Simulation summary

tetragonal Pd3Ti in I4/mmm, (100) facet, 5.8 Å thick film by r2SCAN+rVV10 → electronic DOS in a window of about ±0.2 eV centered on the Fermi energy 0.831 states/eV per atom
cubic BiAuPd2 in Fm-3m, (110) facet, 9.3 Å thick film by r2SCAN+SOC (remark: doubtful) → electronic DOS in a window of about ±0.2 eV centered on the Fermi energy 0.450 states/eV per atom
rhombohedral Pt3Ba in R-3m, (11-20) facet, 9.1 Å thick film by HSE06 hybrid DFT → electronic DOS in a window of about ±0.2 eV centered on the Fermi energy 0.534 states/eV per atom
hexagonal Cd2Ca in P6_3/mmc, (10-10) facet, 15.4 Å thick film by DFT-LDA → electronic DOS in a window of about ±0.2 eV centered on the Fermi energy 0.564 states/eV per atom